Calculated properties

crystal; space group; system; functional; remark; ΔE_sub [eV]
trirutile-type MgBi2O6; -; Zr on the Bi site, 1 out of 8; r²SCAN; -; -6.29
In2Te3; Cm; Sb substituting for Te (3-fold site), 1 in 21; SevenNet-l3i5+D3(BJ) (machine-learned potential); -; 0.51
La2ScPd4Si3; C222; Ga substituting for Si (5-fold site), 1 in 9; SevenNet-0 (machine-learned potential); -; 0.35
cubic Cu3AsS4; P-43m; N on the S site, 1 out of 16; GGA-PBEsol; -; 1.74
M-type LuTaO4; C2/c; Ir on the Lu site, 1 out of 4; MACE-MPA-0 (machine-learned potential); -; 10.42
monoclinic Pt2NiCu3; C2/m; Fe on the Pt site, 1 out of 12; WC; doubtful: it includes the strain energy of another functional's geometry; 0.44
delafossite CuInO2; R-3m; Lu on the In site, 1 out of 7; SevenNet-l3i5 (machine-learned potential); -; -5.18
CaMgY2; P4mm; Zr substituting for Ca, 1 in 8; HSE; -; 0.92
tetragonal TiMoC; I41md; W on the Mo site, 1 out of 10; MACE-MPA-0 (machine-learned potential); -; 0.13
AgCuZnSnSe4; I-4; Ge substituting for Sn, 1 in 4; rev-vdW-DF2; doubtful: it includes the strain energy of another functional's geometry; 0.37
monoclinic Sr2SiO4; -; H on the O site (site 3 of 4), 1 out of 16; GGA-PBEsol; -; 6.38
orthorhombic InGaAl2N4; Amm2; As on the N site (next to 2 Al and 2 Ga), 1 out of 32; PBEsol+D3(BJ); doubtful: it includes the strain energy of another functional's geometry; 2.43